free-standing rhombohedral (R3) HfO$_{2}$(111) slab with 8 cation layers, surfaces labeled by the direction of P in the as-cut film, nothing adsorbed, axes of the 5.1 × 5.1 × 5.1 Å cell
functional: r²SCAN on r²SCAN+rVV10 geometries
remark: not checked against measurements; the film left that phase as it relaxed, and what it became depends on the search
surface excess energy per unit area relative to the parent crystal, averaged over both sides: 0.862 J/m2
total energy relative to the bulk m-phase (P21/c): 351.7 meV per cation
vacuum level difference between the polar faces (positive minus negative): -3.69 eV

free-standing (111) slab of polar orthorhombic (Pca21) Hf$_{0.5}$Zr$_{0.5}$O$_{2}$ with 2 cation layers, clean slab, c as the polar axis, Hf layers alternating with Zr layers
functional: r²SCAN on r²SCAN+rVV10 geometries
remark: not checked against measurements; includes the effect of the field from its faces' net charge
surface excess energy per unit area relative to the parent crystal, averaged over both sides: 1.300 J/m2
total energy relative to the bulk m-phase (P21/c): 975.3 meV per cation

free-standing (001) slab of polar orthorhombic (Pca21) ZrO$_{2}$ with 6 cation layers, polar axis along c, under +1.5% biaxial strain, clean surfaces labeled by the as-cut polarization
functional: one-shot HSE06 on r²SCAN+rVV10 orbitals and geometries
remark: not checked against measurements; the film left that phase as it relaxed, and what it became depends on the search
(E$_{slab}$ − N·E$_{bulk}$)/(2A), with E$_{bulk}$ at the same strain as the slab: 1.336 J/m2
relative energy (unstrained monoclinic P21/c bulk taken as zero): 468.8 meV per cation